{"compound": "sulvanite copper niobium selenide", "space_group": "P4̄3m, #215", "system": "temperature: 300", "method": "hybrid DFT (HSE06)", "highest principal lattice thermal conductivity at 300 K from the Peierls–Boltzmann equation with the HSE06 hybrid functional [W/mK]": 4.51, "Tr(κL)/3 of the isotope-pure crystal at 300 K from the phonon Boltzmann equation with HSE06 [W/mK]": 4.58, "fractional four-phonon scattering rate Γ4/Γ_tot of heat-carrying phonons at 300 K from the HSE06 Boltzmann transport equation (BTE) [%]": 13.2, "MFP below which phonons contribute 50% of κ_lat at 300 K (HSE06, BTE) [nm]": 72.0, "lattice thermal conductivity along the a axis at 300 K from the Boltzmann transport equation with HSE06 [W/mK]": 4.51, "κph,b (300 K, HSE06 BTE) [W/mK]": 4.51}